DFT results

crystal & symmetry & functional & first-step mass loss due to Br release [%] \\
\hline
TaTeBr$_3$ & #13 & r2SCAN+D4 & 7.3 \\
MgSn$_3$Br$_8$ & #166 & r2SCAN+rVV10 & 47.0 \\
LuSc$_2$Te$_2$Br$_5$ & #2 & r2SCAN+D4 & 4.3 \\
Mg$_2$ZrBr$_6$ & #156 & r2SCAN+rVV10 & 12.9 \\
Ca$_5$SnBr$_6$ & #12 & r2SCAN+rVV10 & 60.0 \\